First-principles data

[r2SCAN meta-GGA] Si [Fd-3m], interstitial Cl at the Lomer edge dislocation, Burgers vector 1/2⟨110⟩, line along ⟨110⟩, glide plane (001), core structure: 5/7 ring, one defect per 15.4 Å of line (remark: the crystal between the cell's cores is strongly sheared): nearest-neighbour distance of Cl in the bulk, charge state +1 = 2.14 Å, Löwdin partial charge of Cl in the bulk for the +1 charge state = 0.00 e